At the SevenNet-0 (machine-learned potential) level, AlInO6ScY [R3] shows an average volume per atom of 13.2 Å3/atom.
According to r2SCAN, Sr2TiNbO6 [P4/mmm] (+3% biaxial strain in the (001) plane, other dimensions held) (remark: without LO-TO splitting) has a maximum zone-center phonon frequency (no LO-TO splitting) of 625 cm-1.